Simulation summary

Task: estimate the PBE0-D3(BJ)/SMD//B3LYP-D4 result for In-N bond breaking by HF2⁻(aq) in InN modeled as an In(OH)2(H2O)-NHIn(OH)2(H2O) cluster (extra explicit waters: 3, etchant: 1 M, path: new group binds to the metal first) (remark: this method missed its lab check; the change with temperature is unreliable; the metal has fewer neighbors than in many solids, so may react far more easily than its film; the metal may hold too few waters; ωB97M-V's barriers on metals are below measured ones; forms with a further bridge, which can be much lower, were left out).
Answer: decadic logarithm of the Eyring–Polanyi rate per bond in s⁻¹ at 80 °C with etchant at 1 mol dm⁻³ 3.6

Task: estimate the r2SCAN-D4/SMD//B3LYP-D4 result for the aqueous cleavage of the Ge-Si bond of GeH(SiH3)(OH)-SiH3 (a cluster model of SiGe) by HF2⁻ with NH4⁺ (3 further explicit waters, etchant at 1 mol/L, its parts already together, direct path with no adduct) (remark: this method missed its lab check; the change with temperature is unreliable; ωB97M-V's barriers for Ge and SiGe are far above those from measured etch rates).
Answer: log10 of the pseudo-first-order Eyring rate constant per bond in s⁻¹ at 80 °C and 1 mol/L preassociated etchant -8.2

Q: What does PBE0-D3(BJ)/SMD//B3LYP-D4 give for the aqueous oxidation of the Si-Si bond of SiF-Si at a corner of a ten-atom cage cut from silicon and capped with H, as on a (111) face (a cluster model of silicon) by H2O2 with F⁻ (3 additional explicit water molecules, 1 M preassociated etchant, stepwise oxidation) (remark: this method missed its lab check; the change with temperature is unreliable)?
A: The log10 of the pseudo-first-order Eyring rate constant per bond in s⁻¹ at 80 °C and 1 mol/L preassociated etchant is 1.1.

Task: estimate the DLPNO-CCSD(T)/CBS//B3LYP-D4 plus ωB97M-V/SMD solvation result for the aqueous cleavage of the Si-Ge bond of SiH2(GeH3)-GeH3 (a cluster model of SiGe) by HF2⁻ (no further explicit waters, etchant at 1 mol/L, associative path) (remark: this method missed its lab check; the change with temperature is unreliable; with so few waters the barrier may be far off; ωB97M-V's barriers for Ge and SiGe are far above those from measured etch rates).
Answer: decadic logarithm of the Eyring–Polanyi rate per bond in s⁻¹ at 80 °C with etchant at 1 mol dm⁻³ 2.7

Q: What does DLPNO-CCSD(T)/CBS//B3LYP-D4 plus ωB97M-V/SMD solvation give for the aqueous reaction Al(OH)2(H2O)-OSi(OH)3 + HCl (Al–O cleavage, Al silicate cluster model) (3 more waters included explicitly, 1 mol dm⁻³ etchant with its components already associated, metal first takes up the new ligand) (remark: this method missed its lab check; the change with temperature is unreliable; the metal has fewer neighbors than in many solids, so may react far more easily than its film; the metal may hold too few waters; ωB97M-V's barriers on metals are below measured ones; forms with a further bridge, which can be much lower, were left out)?
A: The log10 of the pseudo-first-order Eyring rate constant per bond in s⁻¹ at 80 °C and 1 mol/L preassociated etchant is 3.5.

Q: What does ωB97M-V/C-PCM//B3LYP-D4 give for F⁻-induced Si–Ge bond scission in the SiGe model cluster SiH2(OH)-GeH3 in water (1 M etchant, 3 more waters treated explicitly, associative channel) (remark: this method missed its lab check; the change with temperature is unreliable; rough, as its top isn't a saddle; ωB97M-V's barriers for Ge and SiGe are far above those from measured etch rates)?
A: The decadic logarithm of the Eyring–Polanyi rate per bond in s⁻¹ at 80 °C with etchant at 1 mol dm⁻³ is 6.9.

Q: What does PBE0-D3(BJ)/SMD//B3LYP-D4 give for the aqueous cleavage of the Si-O bond of SiF3-OSi(OH)3 (a cluster model of SiO2) by HO2⁻ (keeping its O-O bond) (3 further explicit waters, etchant at 1 mol/L, associative path) (remark: this method missed its lab check; the change with temperature is unreliable)?
A: The decadic logarithm of the Eyring–Polanyi rate per bond in s⁻¹ at 80 °C with etchant at 1 mol dm⁻³ is 5.4.

Task: estimate the ωB97M-V/C-PCM//B3LYP-D4 result for the aqueous cleavage of the Si-O bond of Si(SiH3)3-OH (a cluster model of silicon) by acid hydrolysis with H3O⁺ (3 further explicit waters, etchant at 1 mol/L, associative path) (remark: this method missed its lab check; the change with temperature is unreliable; rough, as its top isn't a saddle; probably too high, as the hydronium must stay beside the bond).
Answer: decadic logarithm of the Eyring–Polanyi rate per bond in s⁻¹ at 80 °C with etchant at 1 mol dm⁻³ 1.1 and decadic logarithm of the Eyring–Polanyi rate per bond in s⁻¹ at 160 °C with etchant at 1 mol dm⁻³ 1.5

Q: What does r2SCAN-D4/SMD//B3LYP-D4 give for the aqueous cleavage of the Sn-O bond of Sn(OH)3-OSn(OH)2CH3 (a cluster model of a tin-oxo resist) by HF with H3O⁺ (3 more waters included explicitly, 1 mol dm⁻³ etchant with its components already associated, metal first takes up the new ligand) (remark: this method missed its lab check; the change with temperature is unreliable; the metal has fewer neighbors than in many solids, so may react far more easily than its film; the metal may hold too few waters; ωB97M-V's barriers on metals are below measured ones; forms with a further bridge, which can be much lower, were left out)?
A: The log10 of the pseudo-first-order Eyring rate constant per bond in s⁻¹ at 80 °C and 1 mol/L preassociated etchant is 5.5.

Task: estimate the PBE0-D3(BJ)/SMD//B3LYP-D4 result for the aqueous cleavage of the Ge-Si bond of GeH2(SiH3)-SiH3 (a cluster model of SiGe) by water (6 further explicit waters, in pure water, direct path with no adduct) (remark: this method missed its lab check; the change with temperature is unreliable; rough, as its top isn't a saddle; ωB97M-V's barriers for Ge and SiGe are far above those from measured etch rates).
Answer: lg(k/s⁻¹) per bond from Eyring theory in pure H2O at 80 °C -16.2 and lg(k/s⁻¹) per bond from Eyring theory in pure H2O at 160 °C -12.4

Task: estimate the LC-ωPBE-D3(BJ)/SMD//B3LYP-D4 result for the H3PO4-assisted Si-N hydrolysis step in aqueous etching of SiCN (modeled by the SiF3-N(CH3)SiH3 cluster) (1 M etchant, 3 more waters treated explicitly, associative channel) (remark: this method missed its lab check; the change with temperature is unreliable; ωB97M-V's Si-N barriers are far below those from measured etch rates).
Answer: decadic logarithm of the Eyring–Polanyi rate per bond in s⁻¹ at 80 °C with etchant at 1 mol dm⁻³ 4.9 and decadic logarithm of the Eyring–Polanyi rate per bond in s⁻¹ at 160 °C with etchant at 1 mol dm⁻³ 5.8

Task: estimate the PBE0-D3(BJ)/SMD//B3LYP-D4 result for the aqueous oxidation of the Si-P bond of SiH2(OH)-PH2 (a cluster model of phosphorus-doped silicon) by H2O2 with HF (3 additional explicit water molecules, 1 M preassociated etchant, stepwise oxidation) (remark: this method missed its lab check; the change with temperature is unreliable).
Answer: log10 of the pseudo-first-order Eyring rate constant per bond in s⁻¹ at 80 °C and 1 mol/L preassociated etchant -0.3

Q: What does r2SCAN-D4/SMD//B3LYP-D4 give for the cleavage of the Sn-N bond by aqueous F⁻ in the Sn(OH)3-NHSn(OH)3 cluster model of an oxidized Sn nitride surface (extra explicit waters: 3, etchant: 1 M, path: new group binds to the metal first) (remark: this method missed its lab check; the change with temperature is unreliable; the metal has fewer neighbors than in many solids, so may react far more easily than its film; the metal may hold too few waters; ωB97M-V's barriers on metals are below measured ones; forms with a further bridge, which can be much lower, were left out)?
A: The decadic logarithm of the Eyring–Polanyi rate per bond in s⁻¹ at 80 °C with etchant at 1 mol dm⁻³ is 2.6.

Task: estimate the PBE0-D3(BJ)/SMD//B3LYP-D4 result for the wet chemical oxidation of the Ga-As bond in GaAs (cluster model Ga(OH)2(H2O)-AsH2) by aqueous Br2 (3 additional explicit water molecules, 1 M etchant, stepwise oxidation) (remark: this method missed its lab check; the change with temperature is unreliable; rough, as its top isn't a saddle; the metal has fewer neighbors than in many solids, so may react far more easily than its film; the metal may hold too few waters; ωB97M-V's barriers on metals are below measured ones).
Answer: decadic logarithm of the Eyring–Polanyi rate per bond in s⁻¹ at 80 °C with etchant at 1 mol dm⁻³ 9.4

Q: What does PBE0-D3(BJ)/SMD//B3LYP-D4 give for Si–N bond cleavage by aqueous HF2⁻ in the silicon nitride cluster model Si(NH2)3-NH2 (1 M etchant, 6 more waters treated explicitly, associative channel) (remark: this method missed its lab check; the change with temperature is unreliable; ωB97M-V's Si-N barriers are far below those from measured etch rates)?
A: The decadic logarithm of the Eyring–Polanyi rate per bond in s⁻¹ at 80 °C with etchant at 1 mol dm⁻³ is 8.7.

Task: estimate the LC-ωPBE-D3(BJ)/SMD//B3LYP-D4 result for the aqueous oxidation of the Si-Si bond of SiHF2-SiH3 (a cluster model of silicon) by H2O2 with F⁻ (3 further explicit waters, etchant at 1 mol/L, its parts already together, multistep oxidation) (remark: this method missed its lab check; the change with temperature is unreliable).
Answer: log10 of the pseudo-first-order Eyring rate constant per bond in s⁻¹ at 80 °C and 1 mol/L preassociated etchant 1.4

Q: What does r2SCAN-D4/SMD//B3LYP-D4 give for Si–O scission (cluster: Si(CH3)3-OSiH3, model for: low-k SiCOH, etchant: aq. H3PO4 with H3O⁺) (with 3 extra waters treated explicitly, 1 mol L⁻¹ preassembled etchant, direct pathway involving no adduct) (remark: this method missed its lab check; the change with temperature is unreliable)?
A: The log10 of the pseudo-first-order Eyring rate constant per bond in s⁻¹ at 80 °C and 1 mol/L preassociated etchant is -3.7 and the log10 of the pseudo-first-order Eyring rate constant per bond in s⁻¹ at 160 °C and 1 mol/L preassociated etchant is -2.4.

Q: What does PBE0-D3(BJ)/SMD//B3LYP-D4 give for the GeF3-NH2 + HF/H3O⁺ reaction (aq, Ge–N cleavage, cluster model of oxidized Ge nitride surface) (3 more waters included explicitly, 1 mol dm⁻³ etchant with its components already associated, proceeds associatively) (remark: this method missed its lab check; the change with temperature is unreliable)?
A: The log10 of the pseudo-first-order Eyring rate constant per bond in s⁻¹ at 80 °C and 1 mol/L preassociated etchant is -1.6.

Task: estimate the PBE0-D3(BJ)/SMD//B3LYP-D4 result for wet H3PO4 etching of the Si–O bond in Si(CH3)2–O of the cyclic organosilicate low-k model Si(CH3)2O(SiH2O), aqueous (1 M etchant, 3 more waters treated explicitly, associative channel) (remark: this method missed its lab check; the change with temperature is unreliable).
Answer: decadic logarithm of the Eyring–Polanyi rate per bond in s⁻¹ at 80 °C with etchant at 1 mol dm⁻³ 3.6 and decadic logarithm of the Eyring–Polanyi rate per bond in s⁻¹ at 160 °C with etchant at 1 mol dm⁻³ 3.5

Task: estimate the r2SCAN-D4/SMD//B3LYP-D4 result for the aqueous-phase hydrolysis of the Ta-O linkage by water in the TaO(OH)2-OTaO(OH)2 cluster representing Ta2O5 (hydrolysis in pure water, 2 additional explicit water molecules) (remark: this method missed its lab check; the change with temperature is unreliable; rough, as its top isn't a saddle; the metal has fewer neighbors than in many solids, so may react far more easily than its film; the metal may hold too few waters; ωB97M-V's barriers on metals are below measured ones; forms with a further bridge, which can be much lower, were left out).
Answer: lg(k/s⁻¹) per bond from Eyring theory in pure H2O at 80 °C 5.3 and lg(k/s⁻¹) per bond from Eyring theory in pure H2O at 160 °C 6.8

Q: What does r2SCAN-D4/SMD//B3LYP-D4 give for the aqueous-phase hydrolysis of the Si-Ge linkage by water in the SiF3-Ge(GeH3)3 cluster representing SiGe (neat H₂O, associative path, 3 added explicit H₂O) (remark: this method missed its lab check; the change with temperature is unreliable; ωB97M-V's barriers for Ge and SiGe are far above those from measured etch rates)?
A: The lg(k/s⁻¹) per bond from Eyring theory in pure H2O at 80 °C is 1.9 and the lg(k/s⁻¹) per bond from Eyring theory in pure H2O at 160 °C is 2.3.

Task: estimate the PBE0-D3(BJ)/SMD//B3LYP-D4 result for Si-Si oxidation in the SiF3-SiH2SiH3 silicon cluster model by H2O2(aq) (3 additional explicit water molecules, 1 M etchant, stepwise oxidation) (remark: this method missed its lab check; the change with temperature is unreliable).
Answer: decadic logarithm of the Eyring–Polanyi rate per bond in s⁻¹ at 80 °C with etchant at 1 mol dm⁻³ 4.6

Task: estimate the ωB97M-V/C-PCM//B3LYP-D4 result for the aqueous cleavage of the Si-O bond of Si(OH)3-OSO2OH (a cluster model of SiO2 in sulfuric acid) by water (helped by NH3) (1 M etchant, 3 more waters treated explicitly, associative channel) (remark: this method missed its lab check; the change with temperature is unreliable).
Answer: decadic logarithm of the Eyring–Polanyi rate per bond in s⁻¹ at 80 °C with etchant at 1 mol dm⁻³ 5.9

Task: estimate the PBE0-D3(BJ)/SMD//B3LYP-D4 result for the aqueous cleavage of the B-O bond of BF2-OSi(OH)3 (a cluster model of borosilicate glass) by OH⁻ with N(CH3)4⁺ (3 more waters included explicitly, 1 mol dm⁻³ etchant with its components already associated, proceeds associatively) (remark: this method missed its lab check; the change with temperature is unreliable).
Answer: log10 of the pseudo-first-order Eyring rate constant per bond in s⁻¹ at 80 °C and 1 mol/L preassociated etchant -0.9

Task: estimate the ωB97M-V/C-PCM//B3LYP-D4 result for Hf–O bond cleavage in Hf(OH)3-OHf(OH)3 (a cluster model of HfO2) by H3PO4 in aqueous solution (extra explicit waters: 3, etchant: 1 M, path: new group binds to the metal first) (remark: this method missed its lab check; the change with temperature is unreliable; the metal has fewer neighbors than in many solids, so may react far more easily than its film; the metal may hold too few waters; ωB97M-V's barriers on metals are below measured ones; forms with a further bridge, which can be much lower, were left out).
Answer: decadic logarithm of the Eyring–Polanyi rate per bond in s⁻¹ at 80 °C with etchant at 1 mol dm⁻³ 4.3 and decadic logarithm of the Eyring–Polanyi rate per bond in s⁻¹ at 160 °C with etchant at 1 mol dm⁻³ 5.9

Q: What does ωB97M-V/C-PCM//B3LYP-D4 give for the aqueous oxidation of the Ge-H bond of GeH(GeH3)2-H (a cluster model of germanium) by Cl2 (3 further explicit waters, etchant at 1 mol/L, one-step oxidation) (remark: this method missed its lab check; the change with temperature is unreliable; rough, as its top isn't a saddle; ωB97M-V's barriers for Ge and SiGe are far above those from measured etch rates)?
A: The decadic logarithm of the Eyring–Polanyi rate per bond in s⁻¹ at 80 °C with etchant at 1 mol dm⁻³ is 5.0.

Task: estimate the ωB97M-V/C-PCM//B3LYP-D4 result for Si-Si oxidation in the SiH(OH)2-SiH3 silicon cluster model by H2SO5(aq) (extra explicit H2O: 3, etchant: 1 M and preassociated, oxidation: single-step) (remark: this method missed its lab check; the change with temperature is unreliable).
Answer: log10 of the pseudo-first-order Eyring rate constant per bond in s⁻¹ at 80 °C and 1 mol/L preassociated etchant -0.5 and log10 of the pseudo-first-order Eyring rate constant per bond in s⁻¹ at 130 °C and 1 mol/L preassociated etchant -0.1

Q: What does LC-ωPBE-D3(BJ)/SMD//B3LYP-D4 give for the aqueous cleavage of the B-O bond of BF2-OSi(OH)3 (a cluster model of borosilicate glass) by HO2⁻ (keeping its O-O bond) (1 M etchant, 3 more waters treated explicitly, associative channel) (remark: this method missed its lab check; the change with temperature is unreliable; rough, as its top isn't a saddle)?
A: The decadic logarithm of the Eyring–Polanyi rate per bond in s⁻¹ at 80 °C with etchant at 1 mol dm⁻³ is -4.2.

Q: What does ωB97M-V/C-PCM//B3LYP-D4 give for Si-Si scission of SiF3-SiH2BH3⁻ by OH⁻, aqueous phase, B:Si cluster model (1 M etchant, 3 more waters treated explicitly, associative channel) (remark: this method missed its lab check; the change with temperature is unreliable; continuum solvation is poor at so high a charge)?
A: The decadic logarithm of the Eyring–Polanyi rate per bond in s⁻¹ at 80 °C with etchant at 1 mol dm⁻³ is -5.5.

Q: What does ωB97M-V/C-PCM//B3LYP-D4 give for Al–Sb bond cleavage in AlCl2(H2O)-SbH2 (a cluster model of AlSb) by H3PO4 in aqueous solution (extra explicit waters: 3, etchant: 1 M, path: new group binds to the metal first) (remark: this method missed its lab check; the change with temperature is unreliable; the metal has fewer neighbors than in many solids, so may react far more easily than its film; the metal may hold too few waters; ωB97M-V's barriers on metals are below measured ones)?
A: The decadic logarithm of the Eyring–Polanyi rate per bond in s⁻¹ at 80 °C with etchant at 1 mol dm⁻³ is 8.1 and the decadic logarithm of the Eyring–Polanyi rate per bond in s⁻¹ at 160 °C with etchant at 1 mol dm⁻³ is 6.9.

Q: What does LC-ωPBE-D3(BJ)/SMD//B3LYP-D4 give for the aqueous-phase hydrolysis of the Cd-Se linkage by water in the Cd(OH)(H2O)2-SeH cluster representing CdSe (hydrolysis in pure water, 3 additional explicit water molecules) (remark: this method missed its lab check; the change with temperature is unreliable; the metal has fewer neighbors than in many solids, so may react far more easily than its film; the metal may hold too few waters; ωB97M-V's barriers on metals are below measured ones)?
A: The lg(k/s⁻¹) per bond from Eyring theory in pure H2O at 80 °C is 3.6 and the lg(k/s⁻¹) per bond from Eyring theory in pure H2O at 160 °C is 3.6.

Q: What does PBE0-D3(BJ)/SMD//B3LYP-D4 give for Si–O bond breaking by H2O in the presence of assisting H3PO4 in aqueous solution for Si(C6H5)(OH)2–OSiH3, a cluster model of a low-k film or silane monolayer (1 M etchant, 3 more waters treated explicitly, associative channel) (remark: this method missed its lab check; the change with temperature is unreliable)?
A: The decadic logarithm of the Eyring–Polanyi rate per bond in s⁻¹ at 80 °C with etchant at 1 mol dm⁻³ is -0.8 and the decadic logarithm of the Eyring–Polanyi rate per bond in s⁻¹ at 160 °C with etchant at 1 mol dm⁻³ is -0.5.